amorphous InGaZnO4, O atom (neighbours Zn at 2.00 Å (which has 4 O), In at 2.10 Å (5 O), Ga at 2.16 Å (5 O), In at 2.19 Å (5 O); 2.13 Å from the defect) at an O vacancy holding one H (charge +1; as H on metal; the missing O was bonded to 1 In, 2 Ga and 1 Zn; nearest metals Ga at 1.8 Å, Zn at 2.1 Å, In at 2.3 Å, Ga at 2.3 Å and Ga at 3.4 Å) by r2SCAN ΔSCF (remark: not checked against measurements; a learned potential made the glass; without the cell's charged background, about 0.2 eV higher per unit of positive charge) -> O 1s binding energy relative to the average for oxygen in the defect-free film 0.54 eV